| formula | symmetry | theory | average volume per atom [A^3/atom] |
|---|---|---|---|
| monoclinic MoS₃Ta₂Te₃ | Cm | r2SCAN+D3(BJ) | 22.8 |
| RbGaAsH | P63mc | GGA-PBEsol | 22.8 |
| CoGe2 | P42/mnm | HSEsol+SOC | 15.8 |
| BaCaAsH | P63mc | LAK | 29.3 |